Calculated properties

When Si substituting for Al at the Σ3 (112)[1-10] symmetric tilt grain boundary in L12 Al3Sc (0.61 solutes per nm² of boundary) is calculated with RPBE (remark: not checked against measurements), the segregation energy from the same sort of site in bulk Al3Sc (negative if bound) (most stable site) is -0.58 eV.